First-principles data

Formula, Space group, Theory, Result
Na2MgSnS4, I-42m, DFT-PBEsol, shear modulus (Hill average) 12.07 GPa; Young's modulus (Hill average) 32.19 GPa; elastic constant C11 44.05 GPa; elastic constant C12 28.79 GPa; elastic constant C13 10.22 GPa
Cr3AgO8, C2/m, DFT-HSE06, calculated band gap 1.73 eV